First-principles data

HISS predicts that an O vacancy with added Cl near the interface of SiO₂ on the polar faces of GaN (0.7 Å inside the a-SiO₂ layer, measured from interface 1 with the Ga-face (0001) of GaN) (remark: one site in one model; a metastable level in HSE06; includes a wider rearrangement of the stack; the same calculation in HSE06 missed its lab check) has a (0/-1) charge transition level above the VBM of GaN of 2.99 eV.